Simulation summary

- Mg2IrZn2(001) surface (space group C2/c), film thickness 13.2 Å: PET-OMAD-S (machine-learned potential) γ_surf 1.31 J/m^2